Calculated properties

According to HSE12s, ZrNb2SiC4 [P3m1] has an electronic density of states near the Fermi level (within about 0.2 eV) of 0.134 states/eV per atom.